DFT results

Calculations on NiPdAs (P-62m, hexagonal) (r2SCAN lattice parameters and atomic positions) with LAK yield a G/A (ballistic) across (0001) of 0.629 ×10¹⁵ S/m², a G/A (ballistic) across (10-10) of 0.535 ×10¹⁵ S/m², a G/A (ballistic) across (11-20) of 0.554 ×10¹⁵ S/m² and a G/A (ballistic) across (10-11) of 0.592 ×10¹⁵ S/m².
Calculations on L21 Pd2ScAl (r2SCAN lattice parameters and atomic positions) with DFT-r2SCAN (remark: the lattice has imaginary phonons at 295 K in one or more functionals) yield a G/A (ballistic) across (001) of 0.682 ×10¹⁵ S/m², a G/A (ballistic) across (110) of 0.785 ×10¹⁵ S/m² and a G/A (ballistic) across (111) of 0.853 ×10¹⁵ S/m².
With LAK, we obtain for SrAu3Al2 (Pnma, orthorhombic) (relaxed using the r2SCAN functional, b the shortest axis and a the longest) a G/A (ballistic) across (111) of 0.345 ×10¹⁵ S/m².
Calculations on Heusler ScPd2In (r2SCAN lattice parameters and atomic positions) with DFT-r2SCAN (remark: the lattice has imaginary phonons at 295 K in one or more functionals) yield a G/A (ballistic) across (001) of 0.693 ×10¹⁵ S/m², a G/A (ballistic) across (110) of 0.754 ×10¹⁵ S/m² and a G/A (ballistic) across (111) of 0.802 ×10¹⁵ S/m².
Calculations on LaPd2Ge2 (I4/mmm) (r2SCAN structure) with DFT-PBEsol yield a G/A (ballistic) across (001) of 0.728 ×10¹⁵ S/m², a G/A (ballistic) across (100) of 0.519 ×10¹⁵ S/m², a G/A (ballistic) across (110) of 0.518 ×10¹⁵ S/m², a G/A (ballistic) across (101) of 0.583 ×10¹⁵ S/m² and a G/A (ballistic) across (111) of 0.554 ×10¹⁵ S/m².
With r2SCAN+SOC, we obtain for half-Heusler MgCuSn (r2SCAN lattice parameters and atomic positions) a G/A (ballistic) across (001) of 0.685 ×10¹⁵ S/m², a G/A (ballistic) across (110) of 0.675 ×10¹⁵ S/m² and a G/A (ballistic) across (111) of 0.703 ×10¹⁵ S/m².
With DFT-PBEsol, we obtain for safflorite (CoAs2) (Pnnm, orthorhombic) (crystal structure from r2SCAN, cell edges c, a, b in order of increasing length) a G/A (ballistic) across (001) of 0.522 ×10¹⁵ S/m², a G/A (ballistic) across (100) of 0.225 ×10¹⁵ S/m², a G/A (ballistic) across (010) of 0.245 ×10¹⁵ S/m², a G/A (ballistic) across (110) of 0.230 ×10¹⁵ S/m², a G/A (ballistic) across (101) of 0.456 ×10¹⁵ S/m² and a G/A (ballistic) across (011) of 0.461 ×10¹⁵ S/m².
With r2SCAN+SOC, we obtain for Rh2Si (Pnma, orthorhombic) (remark: not checked against measurements) a G/A (ballistic) across (001) of 0.543 ×10¹⁵ S/m², a G/A (ballistic) across (100) of 0.475 ×10¹⁵ S/m², a G/A (ballistic) across (010) of 0.465 ×10¹⁵ S/m², a G/A (ballistic) across (110) of 0.470 ×10¹⁵ S/m², a G/A (ballistic) across (101) of 0.509 ×10¹⁵ S/m² and a G/A (ballistic) across (011) of 0.501 ×10¹⁵ S/m².
Calculations on β′-AgZn with DFT-r2SCAN (remark: not checked against measurements) yield a G/A (ballistic) across (001) of 0.921 ×10¹⁵ S/m², a G/A (ballistic) across (110) of 0.899 ×10¹⁵ S/m², a G/A (ballistic) across (111) of 0.953 ×10¹⁵ S/m² and a ballistic conductance per area, mean over all planes of 0.921 ×10¹⁵ S/m².
With LAK, we obtain for Rh2Ge (Pnma, orthorhombic) (structure optimized with r2SCAN, axes chosen so that c > a > b) a G/A (ballistic) across (111) of 0.496 ×10¹⁵ S/m².
Calculations on Mo2N (I41/amd) with DFT-HSE06 (remark: not checked against measurements; the lattice has imaginary phonons at 295 K in one or more functionals) yield a G/A (ballistic) across (001) of 0.830 ×10¹⁵ S/m², a G/A (ballistic) across (100) of 0.891 ×10¹⁵ S/m², a G/A (ballistic) across (110) of 0.888 ×10¹⁵ S/m², a G/A (ballistic) across (101) of 0.892 ×10¹⁵ S/m², a G/A (ballistic) across (111) of 0.894 ×10¹⁵ S/m² and a ballistic conductance per area, mean over all planes of 0.886 ×10¹⁵ S/m².
Calculations on Li2IrIn (F-43m, cubic) with TASK (remark: not checked against measurements) yield a G/A (ballistic) across (001) of 0.647 ×10¹⁵ S/m², a G/A (ballistic) across (110) of 0.624 ×10¹⁵ S/m², a G/A (ballistic) across (111) of 0.621 ×10¹⁵ S/m² and a ballistic conductance per area, mean over all planes of 0.633 ×10¹⁵ S/m².
Calculations on D022 Al3V (I4/mmm, tetragonal) (D0₂₂ phase) with TASK (remark: not checked against measurements) yield a G/A (ballistic) across (001) of 0.0934 ×10¹⁵ S/m², a G/A (ballistic) across (100) of 0.0733 ×10¹⁵ S/m², a G/A (ballistic) across (110) of 0.0712 ×10¹⁵ S/m², a G/A (ballistic) across (101) of 0.0797 ×10¹⁵ S/m², a G/A (ballistic) across (111) of 0.0757 ×10¹⁵ S/m² and a ballistic conductance per area, mean over all planes of 0.0822 ×10¹⁵ S/m².
Calculations on Cu2As (P4/nmm, tetragonal) with DFT-HSE06 (remark: not checked against measurements) yield a G/A (ballistic) across (001) of 0.577 ×10¹⁵ S/m², a G/A (ballistic) across (100) of 0.760 ×10¹⁵ S/m², a G/A (ballistic) across (110) of 0.759 ×10¹⁵ S/m², a G/A (ballistic) across (101) of 0.703 ×10¹⁵ S/m², a G/A (ballistic) across (111) of 0.729 ×10¹⁵ S/m² and a ballistic conductance per area, mean over all planes of 0.703 ×10¹⁵ S/m².
With DFT-HSE06, we obtain for RhBe (Pm-3m) (r2SCAN structure) a G/A (ballistic) across (001) of 1.19 ×10¹⁵ S/m², a G/A (ballistic) across (110) of 1.20 ×10¹⁵ S/m² and a G/A (ballistic) across (111) of 1.21 ×10¹⁵ S/m².
With DFT-HSE06, we obtain for Ti2SnC MAX phase (r2SCAN lattice parameters and atomic positions) a G/A (ballistic) across (0001) of 0.315 ×10¹⁵ S/m², a G/A (ballistic) across (10-10) of 0.641 ×10¹⁵ S/m², a G/A (ballistic) across (11-20) of 0.642 ×10¹⁵ S/m² and a G/A (ballistic) across (10-11) of 0.644 ×10¹⁵ S/m².